Calculated properties

Compound  Symmetry  System  Theory  Remark  Result
LaHI2  P63/mmc  -  r2SCAN+rVV10  -  magnetic moment per atom 0.00 μB per atom
MgCo2Al6O12 (magnesium cobalt aluminum oxide)  I41/amd, no. 141  -  r2SCAN+U+rVV10  -  E_form -2.99 eV atom⁻¹
BaPtAs2 (barium platinum arsenide)  Cmcm, no. 63  (010)-oriented surface  r2SCAN  -  work function 3.93 eV
LaZrN2 (lanthanum zirconium nitride)  R-3m, no. 166  (10-17)-oriented surface  r2SCAN  -  specific surface energy 1.33 J/m2
KLa4AlTiTa4O20  P-1  -  r2SCAN  -  E_form -3.35 eV atom⁻¹
(10-1)-oriented Sr4GeTe2 surface  Cc, no. 9  -  r2SCAN+rVV10  -  specific surface energy 0.67 J/m2
Cs2TcO3F3  P63mc, no. 186  -  r2SCAN+rVV10  -  cell volume per atom 18.9 Å³ per atom
ordered Hf0.5Zr0.5NI0.5Br0.5  P21/m, no. 11  -  the Wannier-Mott model (on r2SCAN's masses and permittivity)  by the Wannier-Mott model  computed electron–hole binding energy counted in the optical gap E_opt 0.17 eV
K24Mo11O45 (potassium molybdenum oxide)  P1, no. 1  -  HSE06  -  computed E_gap 1.66 eV
Ga2Ti4N3 (gallium titanium nitride)  R-3m, no. 166  -  r2SCAN  -  ρ 5.71 g cm⁻³; E_coh 5.73 eV atom⁻¹; DOS at EF 0.325 per eV per atom
Dy2O2Se  P-3m1  -  r2SCAN  -  cell volume per atom 17.2 Å³ per atom
BaRu2Ga8 intermetallic  Pbam, no. 55  -  r2SCAN  -  E_form -0.41 eV atom⁻¹